Simulation summary

AlSb (space group F-43m) (tensile axis ∥ [100], all other σij = 0) was studied in r2SCAN meta-GGA (remark: on a k-mesh that may miss the band edges), where its calculated band-gap energy at 12.5% tensile elongation equals 0.82 eV, its calculated band-gap energy at 15% tensile elongation equals 0.60 eV, its calculated band-gap energy at 17.5% tensile elongation equals 0.38 eV, its calculated band-gap energy at 20% tensile elongation equals 0.15 eV, its calculated band-gap energy at 22.5% tensile elongation equals 0.00 eV and its calculated band-gap energy at 25% tensile elongation equals 0.00 eV.
Within r2SCAN meta-GGA, CSi (space group F-43m) (uniaxial tension along [100] superimposed on a constant hydrostatic pressure of 4 GPa, other stress components relaxed, stress and strain relative to the hydrostatic state) (remark: on a k-mesh that may miss the band edges) is found to have a calculated band-gap energy at 27.5% tensile elongation of 0.16 eV, a calculated band-gap energy at 30% tensile elongation of 0.00 eV, a calculated band-gap energy at 32.5% tensile elongation of 0.00 eV, a calculated band-gap energy at 35% tensile elongation of 0.00 eV, a calculated band-gap energy at 37.5% tensile elongation of 0.00 eV and a calculated band-gap energy at 40% tensile elongation of 0.00 eV.
(01-12) cleavage through a layer of substitutional Ca on Al sites in Al2O3 (space group R-3c) (corundum-type structure, 2.05 Ca per nm² or 1 per 2 primitive cells of the plane, neutral cell, cut between atomic planes 1.35 Å apart, with O outermost on both sides) was studied in r2SCAN meta-GGA (remark: on a k-mesh that may miss the band edges), where its calculated bandgap at a rigid opening displacement of 0.25 Å equals 0.33 eV, its calculated bandgap at a rigid opening displacement of 0.4 Å equals 0.30 eV, its calculated bandgap at a rigid opening displacement of 0.45 Å equals 0.29 eV, its calculated bandgap at a rigid opening displacement of 0.65 Å equals 0.23 eV, its calculated bandgap at a rigid opening displacement of 0.9 Å equals 0.18 eV and its calculated bandgap at a rigid opening displacement of 1.4 Å equals 0.13 eV.
Within HSE06 on r2SCAN geometries, BeTe (space group F-43m) (tensile axis ∥ [100], all other σij = 0) (remark: past the first instability in r2SCAN; on a coarse k-mesh that may miss the band edges) is found to have a bandgap at the r2SCAN peak stress of 0.00 eV.